First-principles data

Crystal; Space group; Method; Remark; Energy per atom referenced to the P3121 structure [meV/atom]
Se; C2/m; PBE+D3(BJ); -; 98.58
α-cristobalite silicon dioxide; P4₁2₁2; non-SCC DFTB (tight binding); -; 1.77
AlNO4; I-4; MACE-MPA-0 (machine-learned potential); -; -60.76
low-cristobalite gallium orthophosphate; -; PBE+D4; -; 17.16
rutile titania; P4₂/mnm; GGA-PBEsol; -; -112.7
tellurium; Pm-3m; GGA-PBEsol; doubtful: it includes the strain energy of another functional's geometry; 20.33
β-quartz beryllium fluoride; -; GGA-PBEsol; -; 2.58
FePO4; P6422; LDA; "not the ground state; doubtful: it includes the strain energy of another functional's geometry"; 66.73
alpha-quartz germania; -; HSEsol; doubtful: it includes the strain energy of another functional's geometry; 0.01